First-principles data

Formula & Space group & Functional & Calculated min. direct gap [eV] & Calculated band gap with SOC [eV] & Calculated minimum direct band gap with spin-orbit coupling [eV] \\
\hline
Ra2CaTe3 & P-3m1, no. 164 & HSE06 & 2.86 & 2.05 & 2.56 \\